r²SCAN+rVV10 predicts that LiUO2(PO4)·4H2O (P4/n) (remark: without LO-TO splitting) has a top zone-centre optical mode of 3546 1/cm. r2SCAN meta-GGA gives Mn2VSe4 (C2/m) a root-mean-square displacement of Mn along one axis at 0 K of 0.048 Å, a root-mean-square displacement of V along one axis at 0 K of 0.047 Å and a root-mean-square displacement of Se along one axis at 0 K of 0.043 Å.